First-principles data

Li₅Ga₁₁Sb₆SiSe₉S₃ [P1, No. 1] / r²SCAN+rVV10 / bulk modulus 41 GPa
perovskite NdNiO₃ [Pnma, No. 62] / r²SCAN+U / bulk modulus 168 GPa
LiBiSe₂ [Fd3̄m, No. 227] / r²SCAN+rVV10 / bulk modulus 42 GPa
CsSc3Te4 [P-3m1] / r²SCAN / bulk modulus 42 GPa
CsHf₁₂B₁₆Sb₈ [P3̄m1, No. 164] / r²SCAN+rVV10 / bulk modulus 66 GPa
ZrSiSb [I4/mmm, No. 139] / r²SCAN / bulk modulus 109 GPa
MgCr₂N₃ [P3̄m1, No. 164] / r²SCAN / bulk modulus 235 GPa
Na₂CaTaAs₃ [Pnma, No. 62] / r²SCAN / bulk modulus 37 GPa
La2InGe2 [P4/mbm] / r²SCAN+rVV10 / bulk modulus 63 GPa
ScTi₃Ni₃Pt₉ [C2/m, No. 12] / r²SCAN / bulk modulus 232 GPa
MnHfMoO₇ [P3̄, No. 147] / r²SCAN+U+rVV10 / bulk modulus 73 GPa
Nb₂MoBC₂ [Cmcm, No. 63] / r²SCAN / bulk modulus 312 GPa